(101) Ba₃In₂O₄S₂ surface [I4/mmm], slab thickness = 8.4 Å; HSE06; ionisation energy: 5.19 eV
(001) SrCa₂Te₃ surface [Immm], slab thickness = 6.8 Å; HSE06; ionisation energy: 4.44 eV
(001) ordered PbS₀.₅Se₀.₅ surface [I4₁/amd], slab thickness = 9.0 Å; HSE06; ionisation energy: 4.65 eV
K2TlPO4 [Imm2], (100) surface, 11.3 Å film; HSE06; ionisation energy: 5.54 eV
(101̄1) CoAs₂O₆ surface [P3̄1m], slab thickness = 6.1 Å; r2SCAN (remark: not the ground state); ionisation energy: 6.77 eV
lutetium vanadate (LuVO₄) [P2/c], (001) surface, slab thickness = 7.6 Å; r2SCAN; ionisation energy: 7.67 eV
HfZr₂S₃Te₃ [P1], two-dimensional (2D) nanosheet, 1L; HSE12s (remark: doubtful: this k-mesh is coarse for a metal); ionisation energy: 5.26 eV
(112̄0) BeZnTe₂ surface [P3m1], slab thickness = 6.2 Å; PBEsol; ionisation energy: 5.53 eV
sodium hexachlorozirconate(IV) (Na₂ZrCl₆) [R3̄], two-dimensional (2D) nanosheet, 1L; LDA; ionisation energy: 8.35 eV
ordered GaTe₀.₅Se₀.₅, v_{Se}⁰ in a sheet, calculated in a cell of 32 atoms; HSE06; ionisation energy: 5.62 eV
(110) ordered Si₀.₅Sn₀.₅ surface [Pnnm], H-terminated 9.8 Å slab; HSE06; ionisation energy: 5.08 eV
(110) KAgC₂ surface [P4/mmm], slab thickness = 9.0 Å; r2SCAN+rVV10; ionisation energy: 5.26 eV
TlCdInBr₆, (112̄0)-cut slab, thickness ≈ 10 Å, Cl substituted for the outermost Br; r2SCAN; ionisation energy: 7.35 eV
(100) CsAuS surface [Cmcm], slab thickness = 10.4 Å; MS2; ionisation energy: 4.05 eV
germanium(II) iodide (GeI₂) [P6₃mc], two-dimensional (2D) nanosheet, number of layers: 2; HSE06; ionisation energy: 6.24 eV
rubidium trichlorostannate (RbSnCl₃) [Amm2], (010) surface, slab thickness = 7.6 Å; PBEsol+D3 (remark: doubtful: the cells may differ in a second way, such as a distortion that only some of them made, so their differences needn't come from the stated change); ionisation energy: 5.70 eV
(101̄1) BaZn₂Bi₂ surface [P3̄m1], slab thickness = 7.2 Å; r2SCAN+SOC; ionisation energy: 3.37 eV
HfTiSnS₆, two-dimensional (2D) nanosheet; PBEsol (remark: doubtful); ionisation energy: 6.37 eV
Cd4ZnS5 [R3m], (11-20) surface, 8.1 Å film; mBEEF; ionisation energy: 6.47 eV
SnHg3S4 [I-42m], (100) surface, 15.0 Å film; HSE06; ionisation energy: 5.07 eV
(110) ordered Zr₀.₅Ti₀.₅O₂ surface [I4₁md], slab thickness = 4.7 Å; LDA; ionisation energy: 8.02 eV
Li2MgZnN2 [R3m], (11-20) surface, 5.2 Å film; HSE06; ionisation energy: 4.38 eV
MgY2Te4 [C2/m], (001) surface, 13.1 Å film; HSE06; ionisation energy: 5.01 eV
(100) YbCeSe₃ surface [Cmcm], slab thickness = 6.0 Å; PBEsol; ionisation energy: 4.82 eV
Hg3STe2 [I-4m2], (100) surface, 4.5 Å film; r2SCAN; ionisation energy: 5.23 eV
tungstyl chloride (WO₂Cl₂) [Cc], two-dimensional (2D) nanosheet, number of layers: 3; HSE06; ionisation energy: 8.92 eV
(112̄0) Sc₂PBi surface [P6₃/mmc], slab thickness = 3.8 Å; r2SCAN; ionisation energy: 5.61 eV
(112̄0) RbMgCrF₆ surface [P312], slab thickness = 10.5 Å; PBEsol+U; ionisation energy: 7.10 eV
HfZrSnS6 [R3], sheet, 2 layers; HSE06+D3; ionisation energy: 7.28 eV
(100) orthorhombic beryllium silicon nitride surface, slab thickness = 5.0 Å; WC; ionisation energy: 5.62 eV
calcium pyroselenite (CaSe₂O₅) [C2/c], (001) surface, slab thickness = 5.4 Å; BEEF-vdW; ionisation energy: 6.73 eV
thorium nitride fluoride (ThNF) [R3̄m], (101̄0) surface, slab thickness = 3.4 Å; HSE06; ionisation energy: 5.37 eV